Computed values

We ran r²SCAN+rVV10 on an unsupported MgO(210) film (NaCl structure, Fm-3m, 14 cation layers) (bare) (remark: not checked against measurements) and found that its surface stress along the 4.19 Å cell edge (tensile positive) is 4.89 N/m, its surface stress f$_⊥$ (perpendicular to the 4.19 Å cell edge, positive for tension) is -1.80 N/m and its abs. shear surface stress (along the 4.19 Å cell axis) is 0.00 N/m.